[Ru(NH3)6(H2O)]⁴⁺(aq), monocapped trigonal prism, 2S+1 = 1; ωB97M-V/SMD//B3LYP-D4 with no outer waters; lowest Wiberg bond order from Ru to ammonia: 0.44; highest Wiberg bond order from Ru to ammonia: 0.59; Wiberg bond order from Ru to water: 0.35